Simulation summary

formula  space group  system  theory  remark  result
tetragonal Ni3Sb(100) slab  I4/mmm, no. 139  7.3 Å film  DFT (LDA)  doubtful: it includes the strain energy of another functional's geometry  E_surf 2.16 J/m2
Sr2IrPt3Al4  P-4m2  neutral Sr vacancy, 30-atom cell  DFT (r2SCAN)  -  mean radial shift ⟨Δr⟩ of the defect's first neighbours (negative if inward) -0.036 Å; largest atomic shift in the host crystal 0.090 Å
monoclinic Nb3Ni5Sb5  C2, no. 5  point defect Mn_Nb (site 1 of 2), 1 in 6  hybrid DFT (HSE06)  doubtful: the moment doesn't fit the electron count, so bands are partly filled on this k-mesh  computed E_LUMO − E_HOMO 0.000 eV; cell spin magnetic moment 3 Bohr magnetons; maximum local spin moment 4.169 Bohr magnetons
tetragonal CaYSe2F  P4/nmm, no. 129  -  PET-MAD-S 1.6 (machine-learned potential)  without LO-TO splitting  highest Γ-point phonon frequency 359 cm^-1
orthorhombic CrRu3(100) slab  Pmmn, no. 59  8.4 Å film  vdW-DF3-opt1  -  E_vac − EF 4.99 eV
tetragonal RbLiTe  P4/nmm, no. 129  -  r2SCAN+D3(BJ)  -  electron band mass 0.26 m_e
monoclinic MoSi3C4  Cm, no. 8  -  PET-OMat-S (machine-learned potential)  without LO-TO splitting  highest Γ-point phonon frequency 765 cm^-1
orthorhombic AgCu3(001) slab  Imma, no. 74  14.8 Å film  optPBE-vdW  doubtful: it includes the strain energy of another functional's geometry  E_surf 1.01 J/m2
rhombohedral ordered SrIn0.5Ga1.5O4  R-3m, no. 166  -  DFT-PBEsol  -  vL (polycrystal) 5.601 km/s; S-wave velocity of the polycrystalline material 2.286 km/s; elastic Debye temperature θD 326.6 K
BaCaScTaO6  F-43m  -  DFT-PBEsol  -  hole conductivity effective mass (directional harmonic mean) 1.280 m_e; maximum zone-centre phonon frequency ω_max of the modelled cell 856.3 cm^-1
orthorhombic Fe5As  Cmmm, no. 65  -  BEEF-vdW  -  mean density of states in a window of roughly ±0.2 eV centred on EF 0.885 states/eV per atom; spin polarisation in the vicinity of the Fermi level -4.09 %; maximum local spin moment 2.373 Bohr magnetons
monoclinic ordered Mg0.125Cd0.625Hg0.25Se  Cm, no. 8  -  hybrid DFT (HSE06)  -  atomic volume 28.8 A^3/atom
trigonal Mg2Ir3Sb(10-10) slab  P-3m1, no. 164  11.5 Å film  DFT-PBEsol  -  E_vac − EF 4.18 eV
hexagonal CrIr(11-20) slab  P-6m2, no. 187  12.0 Å film  r2SCAN+rVV10  doubtful: the cells may be in different spin or electronic states, so their differences needn't come from the stated change  E_surf 3.60 J/m2
tetragonal SrLa4Mg  P4/mmm, no. 123  -  SOGGA  -  mean density of states in a window of roughly ±0.4 eV centred on EF 1.395 states/eV per atom
tetradymite-type Bi2Te2Se  -  point defect Cl_Te, 1 in 14  rVV10  -  computed E_LUMO − E_HOMO 0.000 eV